Simulation summary

r2SCAN run on LiBaLaS3 (#62) finished: average electron effective mass = 0.81 m_0
r2SCAN+rVV10 run on C15H16O2S2 (#2) finished: average electron effective mass = 5.20 m_0